Computed values

crystal  space group  theory  result
Rb2Zr(IO3)6  R-3  r²SCAN  conduction-band effective mass 2.60 m₀
C4H10CaN2O5  P-1  r2SCAN+rVV10  average Bader volume of Ca 11.7 Å3; average Bader volume of C 6.3 Å3; average Bader volume of O 15.5 Å3; average Bader volume of N 13.6 Å3; average Bader volume of H 4.1 Å3
ScFeNiGe2  I-4m2  r²SCAN  net spin moment 0.00 Bohr magnetons per atom
Ba2RhAgIn6  P-3m1  r²SCAN  unscreened intraband plasma energy 3.90 eV; lowest principal unscreened plasma frequency 3.22 eV; first (lowest) plasmon energy 10.47 eV; −ε_1/ε_2 at 633 nm 0.16; α_s (opaque sample) 40 %; T_lum (film thickness 10 nm) 31 %
Rh2SnSb  P2_1/m  r²SCAN  density of states at the Fermi energy including spin-orbit interaction 0.18 per eV per atom
FeRh2Ir  Cmmm  r²SCAN  avg. Bader charge (Fe) 0.74 e; avg. Bader charge (Rh) -0.21 e; avg. Bader charge (Ir) -0.32 e
Ca2Zn2Sn  Immm  r²SCAN  average Bader volume of Ca 15.7 Å3; average Bader volume of Zn 25.6 Å3; average Bader volume of Sn 37.5 Å3
MgAgIn2  I4/mmm  r²SCAN  V_zz at the Mg nucleus 0.41 ×10²¹ V/m²; (V_xx − V_yy)/V_zz at the Mg site 0.00; Mg quadrupolar coupling magnitude 1.97 MHz; highest pure quadrupole resonance frequency of magnesium 0.591 MHz
KNpF6  P-31c  r2SCAN+U  ΔE_f -3.46 eV atom⁻¹
Ac2SeS2  P-3m1  r2SCAN+rVV10  ΔE_f -2.49 eV atom⁻¹
La5AgTe4  Immm  HSE  computed VBM–CBM gap 0.00 eV
MgHf2Zr3N6  C2/m  r²SCAN  electronic DOS at the Fermi energy 0.25 per eV per atom
Zr2Pt2Ag  P4/mbm  r²SCAN  V/N 19.0 Å³ per atom
Pt5B2  C2/c  r²SCAN  Pt 5d contribution to N(E_F) in states per eV per Pt atom 0.30; B 2p contribution to N(E_F) in states per eV per B atom 0.16
Bi2HgPdO6  R3  r²SCAN  ΔE_f -0.81 eV atom⁻¹
CrCoAs2  P-3m1  r²SCAN  V_zz at the Cr nucleus -2.59 ×10²¹ V/m²; (V_xx − V_yy)/V_zz at the Cr site 0.00; Cr quadrupolar coupling magnitude 9.40 MHz; highest pure quadrupole resonance frequency of chromium 4.70 MHz; V_zz at the Co nucleus 1.70 ×10²¹ V/m²; (V_xx − V_yy)/V_zz at the Co site 0.01
Ca3Zn2Al9  Immm  r²SCAN  optical absorption per unit volume of a small spherical particle in water between 400 and 700 nm 9.9 μm²/μm³; optical absorption per unit volume of a small spherical particle in water between 700 and 1350 nm 4.5 μm²/μm³
Mn3Fe2O8  Pmn2_1  r2SCAN+U  energy separation between the spin-up and spin-down valence band maxima 1.50 eV; energy separation between the spin-up and spin-down conduction band minima 1.58 eV
KErIn2I6  R3  r2SCAN+rVV10 shifted to the HSE06 gap  refractive index in the long-wavelength limit 2.13; electronic contribution to the dielectric constant 4.52; 589 nm refractive index 2.26; birefringence in the long-wavelength limit 0.059; refractive-index anisotropy at 589 nm 0.082; V-number 11
LiPb2IO6  C2/m  r²SCAN  electron effective mass along the b axis 0.99 m₀; electron eff. mass (16° off the (100) normal) 1.3 m₀; effective electron mass at 16° to the c direction 1.6 m₀
Sc2(TeO3)3  P2_1/c  r²SCAN  electron effective mass along a direction 11° from the reciprocal axis c* 2.2 m₀; electron effective mass in a direction tilted 11 degrees from the a axis 3.9 m₀
Hf3Nb2B6  Cmmm  r²SCAN  single-crystal elastic constant C11 529 GPa; single-crystal elastic constant C12 102 GPa; single-crystal elastic constant C13 131 GPa; single-crystal elastic constant C22 453 GPa; single-crystal elastic constant C23 132 GPa; single-crystal elastic constant C33 448 GPa
Sr2MnHfSe5  Cmc2_1  r2SCAN+rVV10  hole effective mass along the c axis 1.0 m₀; m*_h,b 2.1 m₀; effective hole mass parallel to a 6.5 m₀
ScNi4P2  P4_2/mnm  r²SCAN  Ni quadrupolar coupling magnitude 6.62 MHz; highest pure quadrupole resonance frequency of nickel 3.31 MHz; V_zz at the P nucleus 1.03 ×10²¹ V/m²; (V_xx − V_yy)/V_zz at the P site 0.23
Ca6AgZn5  Cmmm  r²SCAN  single-crystal elastic constant C11 74.2 GPa; single-crystal elastic constant C12 12.7 GPa; single-crystal elastic constant C13 25.9 GPa; single-crystal elastic constant C22 74.8 GPa; single-crystal elastic constant C23 25.0 GPa; single-crystal elastic constant C33 61.7 GPa
Gd2PuO6  P-3m1  r²SCAN  conduction-band effective mass 33.00 m₀
K2MnGeSe4  I-42m  r2SCAN+rVV10 shifted to the HSE06 gap  computed absorption edge offset above E_g 0.26 eV; absorption threshold for vertical transitions at α = 10 μm⁻¹ 3.16 eV; direct optical absorption coefficient α at λ = 589 nm 0.00 per μm; theoretical maximum power conversion efficiency of a 0.5 μm thick solar cell from direct absorption 6.1 %
Sr3LaBi4Cu2O12  P1  r2SCAN+U+rVV10  V/N 15.7 Å³ per atom
Ca2GeS4  Fddd  HSE  computed E_g^dir 3.19 eV; computed band gap with SOC 3.17 eV
Y11Pt4Zn9  Cmmm  r²SCAN  avg. Bader charge (Y) 1.57 e; avg. Bader charge (Pt) -1.90 e; avg. Bader charge (Zn) -1.07 e
Ca2MnWO6  R3  r2SCAN+U  avg. Bader charge (Ca) 1.61 e; avg. Bader charge (Mn) 1.57 e; avg. Bader charge (W) 3.17 e; avg. Bader charge (O) -1.33 e
Rb4PoO4  P-1  HSE  computed VBM–CBM gap 3.30 eV